Calculations on ordered Hf0.25Zr0.25Ti0.5Si2 (space group Cm) with PBEsol yield an average nearest-neighbor distance around Hf (CN = 10) of 2.767 Å and an average nearest-neighbor distance around Zr (CN = 10) of 2.769 Å.
With r2SCAN, we obtain for HfTaSi4 (space group C2/m) an average nearest-neighbor distance around Hf (CN = 10) of 2.753 Å.